Calculated properties

At the optB88-vdW//r²SCAN+rVV10 level, MoO2Cl2 adsorbed on a full inhibitor layer of 1-octanethiol (bound by OctSH + OH* → C8H17S* + H2O; 4.5 per nm²) on amorphous Al2O3 with 7.2 OH/nm² (1.11 nm² periodic slab model) (remark: not checked against measurements; one patch of a glass that a learned potential made; the slab has a lower form) shows an E_ads of the molecule (negative = bound) of -0.51 eV.
At the rev-vdW-DF2//r²SCAN+rVV10 level, tricarbonyl(trimethylenemethane)ruthenium adsorbed on a full inhibitor layer of methanethiol (bound by MeSH → CH3S* + ½ H2; 6.2 per nm²), less one molecule per cell, on clean TiN (100) facet (1.78 nm² periodic slab model) (remark: not checked against measurements) shows an E_ads of the molecule (negative = bound) of -0.16 eV.
At the rev-vdW-DF2//r²SCAN+rVV10 level, tricarbonyl(trimethylenemethane)ruthenium adsorbed on a full inhibitor layer of ethanethiol (bound by EtSH → C2H5S* + ½ H2; 6.1 per nm²) on pristine Cu(111) (1.48 nm² periodic slab model) (remark: not checked against measurements) shows an E_ads of the molecule (negative = bound) of -0.26 eV.
According to HSE06-D3(BJ)//r²SCAN+rVV10, WF6 adsorbed on a full inhibitor layer of acetic acid (bound by AcOH + NH2* → C2H3O2* + NH3; 4.3 per nm²), less one molecule per cell, on amorphous Si3N4 film surface with NH2 and NH site densities of 4.3 and 4.3 nm⁻², respectively (1.16 nm² periodic slab model) (remark: not checked against measurements; one patch of a glass that a learned potential made; the slab has a lower form) has an E_ads of the molecule (negative = bound) of -0.70 eV.